Computed values

Q: What does r2SCAN+rVV10 give for Nd2Te5 in Cmcm?
A: The real part of the dielectric function at 633 nm is 0.94 and the imaginary part of the relative permittivity at 633 nm is 3.1.

Q: What does DFT-r2SCAN give for La2FeAl in Cm?
A: The J_s is 0.14 T and the spin polarization of the density of states at the Fermi level is 29 %.